First-principles data

| compound | system | theory | remark | energy of the transition state relative to the neutral site alone and NH3 in the gas [eV] |
|---|---|---|---|---|
| O vacancy adjacent to the Si(001)/SiO2 interface in model 3 | 0.9 Å into the Si from interface 1, total charge 0, reaction: among the atoms of Si-Si + NH3, a step that breaks N-H and forms Si-H | DFT-r2SCAN | one path at one site in one model; a more direct path may be much lower; not checked against measurements | 0.13 |